r2SCAN gives Li$_2$CdCl$_4$ (P4$_1$22) a density of 2.96 g/cm³, an energy above competing phases of -2 meV/atom and a cohesive energy of 3.12 eV/atom.

r2SCAN predicts that W$_2$Si$_3$O$_{12}$ (P1) has a density of 4.31 g/cm³, an energy above competing phases of 31 meV/atom and a cohesive energy of 6.42 eV/atom.

r2SCAN gives Cu$_2$AuPSe$_4$ (I-42m) a density of 6.45 g/cm³, an energy above competing phases of 58 meV/atom and a cohesive energy of 3.21 eV/atom.

r2SCAN predicts that Bi$_2$SeS$_2$ (Pnma) has a density of 6.87 g/cm³, an energy above competing phases of 14 meV/atom and a cohesive energy of 3.02 eV/atom.